DFT results

RuCa3LiO6 (No. 167) was studied in hybrid DFT (HSE06), where its formation energy from the elements equals -2.33 eV atom⁻¹.
Within r2SCAN+rVV10, ZnSbCl7 (No. 4) is found to have a calculated direct gap E_g^dir of 2.01 eV.